r²SCAN predicts that amorphous Al72Zr21Sr7 oxide (remark: a learned potential made the glass) has a static dielectric constant of 11.170.